DFT results

VSi2 on SiGe(110) by r2SCAN with HSE06 band edges => n-type SBH 0.728 eV, p-type SBH 0.306 eV
3C-Ag(111)/hexagonal Li3P(10-10) Schottky contact by r2SCAN+rVV10 with HSE06 band edges (remark: this method failed a lab check: a barrier's change between two metals on one substrate) => n-type SBH 0.131 eV, p-type SBH 1.15 eV
tetragonal Ni2B(101)/cubic CaS(100) Schottky contact by r2SCAN+rVV10 with HSE06 band edges (remark: this method failed a lab check: a barrier's change between two metals on one substrate) => n-type SBH 1.37 eV, p-type SBH 2.02 eV
amorphous Be2Y2O5 on GaN by r2SCAN with hybrid band edges (remark: a learned potential made the glass; this method failed a lab check: barrier for electrons) => conduction-band offset ΔE_c (insulator relative to the semiconductor) 1.94 eV
W(110)/NaTaO3(120) stack by r2SCAN+rVV10 with HSE06 band edges => n-type SBH 0.132 eV
V(110)/baddeleyite-structured ZrO2(−111) stack by r2SCAN+rVV10 with HSE06 band edges => n-type SBH 1.31 eV
P-31c Ti6O(0001) on F-43m AlSb(111)B by r2SCAN+rVV10 with HSE06 band edges (remark: this method failed a lab check: a barrier's change between two metals on one substrate) => n-type SBH 1.29 eV, p-type SBH 0.263 eV
cementite-type Cr3C(011)/cubic ZnS(110) Schottky contact by r2SCAN+rVV10 with HSE06 band edges (remark: this method failed a lab check: a barrier's change between two metals on one substrate) => n-type SBH 1.06 eV, p-type SBH 2.34 eV